Computed values

La11Ni4Zn9 (Cmmm) was studied in DFT (r2SCAN), where its mean La Bader volume equals 24.5 Å^3, its mean Ni Bader volume equals 19.8 Å^3 and its mean Zn Bader volume equals 25.2 Å^3.

Within DFT (r2SCAN), Zr3C (Immm) is found to have a mean Zr Bader volume of 20.4 Å^3 and a mean C Bader volume of 16.0 Å^3.